{"formula": "low-density amorphous structure of InGaZnO4 at 5.53 grams per cubic centimetre", "case": "O atom (bonded to 2 In, 1 Ga and 1 Zn; to 1 In, 1 Ga and 1 Zn without the defect; 3.32 Å from the defect) at an O vacancy holding one H (charge -1; as H on metal; the missing O was bonded to 2 In and 1 Ga; nearest metals In at 1.4 Å, In at 2.1 Å, Ga at 2.7 Å, Ga at 3.2 Å and Zn at 3.2 Å)", "xc": "HSE06 on r2SCAN geometries", "remark": "such values missed their lab check; a learned potential made the glass; it may ionize in a larger cell; metals trap two of the electrons, and in HSE06 such forms are almost never as stable as charge +1", "C_Q (e²qQ/h) of ¹⁷O [MHz]": 5.11}